Simulation summary

compound  space group  theory  result
Ag₁₂In₃Sn  #123  r2SCAN  Ag 4d PDOS at E_F (states/eV/Ag atom) 0.048; In 5s PDOS at E_F (states/eV/In atom) 0.10; In 5p PDOS at E_F (states/eV/In atom) 0.55; Sn 5s PDOS at E_F (states/eV/Sn atom) 0.094; Sn 5p PDOS at E_F (states/eV/Sn atom) 0.65
Fe₅GaIr₆  #65  r2SCAN  mean Fe Bader volume 9.2 Å³; mean Ir Bader volume 17.7 Å³; mean Ga Bader volume 9.7 Å³
La₅Pd₂Pt₅  #12  r2SCAN  d_NN(Pd–Pt) 2.70 Å; shortest Pt–Pt bond length 2.74 Å; d_NN(La–Pt) 2.98 Å; d_NN(La–Pd) 3.06 Å
BrClHRb  #8  r²SCAN+rVV10  energy above the convex hull 48 meV/atom; cohesive energy (E_coh) 2.78 eV atom⁻¹; mass per unit volume 2.61 g/cm³
GaTa  #63  r2SCAN  volume per atom 16.2 Å³ per atom
S₅Sc₇Si  #63  r2SCAN  volume per atom 18.5 Å³ per atom
Hf₃Rh₂Sn₃  #189  r2SCAN  mean Hf Bader volume 14.4 Å³; mean Rh Bader volume 21.2 Å³; mean Sn Bader volume 24.2 Å³
PuRuSi  #62  r2SCAN  (ρλ)_max (worst transport axis) 95.3 ×10⁻¹⁶ Ω m²